2×1 reconstruction of Si(100) saturated with one H per dimer atom, compared against amorphous SiO2 carrying 4.1 OH per nm², initial uptake of (cyclopentadienyl)tris(dimethylamido)hafnium with no inhibitor, precursor at 10 Pa / transition-state theory on optB88-vdW//r2SCAN+rVV10 (no better than guessing on published processes) (remark: r2SCAN+rVV10 missed its lab check on sticking probabilities; first steps on ideal surfaces, not a film's selectivity; one patch of a glass that a learned potential made; the slab has a lower form; this approach missed its lab check on selectivity) / log10(uptake rate on H-terminated Si / uptake rate on SiO2) at 150 °C -4.8 / log10(uptake rate on H-terminated Si / uptake rate on SiO2) at 250 °C -5.1 / log10(uptake rate on H-terminated Si / uptake rate on SiO2) at 350 °C -5.2